Calculated properties

a-SiO2 (normal density, bond-switching model), one Kr atom by transition-state theory on r²SCAN+rVV10 (remark: this method missed its lab check on average over such films; the glass is a bond-switching model; uncertain by an order of magnitude or more; this model of silica is too open, and so too permeable) → common logarithm of the infinite-dilution permeability in mol m⁻¹ s⁻¹ Pa⁻¹ at T = 25 °C (median of 5 supercells) -40.1, common logarithm of the infinite-dilution permeability in mol m⁻¹ s⁻¹ Pa⁻¹ at T = 200 °C (median of 5 supercells) -30.6, common logarithm of the infinite-dilution permeability in mol m⁻¹ s⁻¹ Pa⁻¹ at T = 400 °C (median of 5 supercells) -25.8, common logarithm of the infinite-dilution permeability in mol m⁻¹ s⁻¹ Pa⁻¹ at T = 900 °C (median of 5 supercells) -20.9